DFT results

HSE06 run on O-site C with added H close to the a-HfO2/a-InGaZn4O7 interface, in the amorphous HfO2, 0.2 Å away from interface 1 (remark: one site in one model; shallow levels aren't counted; the passivant doesn't stay bonded at the defect; includes a wider rearrangement of the stack) finished: q(EF = E_VBM), a-InGaZn4O7 = 7 e, thermodynamically stable charge state for EF at the a-InGaZn4O7 CBM = 5 e